bare Ag(111), ordered monolayer of the carboxylic acid C7HF5O2 (R-COOH → RCOO* + ½ H2, R = pentafluorophenyl), 2.78 molecules per nm², 1 per cell
functional: optB88-vdW on rev-vdW-DF2 geometries
remark: this kind of calculation missed its lab check; such changes were mostly too negative; noisy by about 0.05 eV
change in work function on coating: 0.76 eV

bare Re(0001), ordered monolayer of the carboxylic acid C5H10O2 (R-COOH → RCOO* + ½ H2, R = butyl), 5.08 molecules per nm², 1 per cell
functional: r2SCAN+rVV10 on rev-vdW-DF2 geometries
remark: this kind of calculation missed its lab check; such changes were mostly too negative
change in work function on coating: -1.95 eV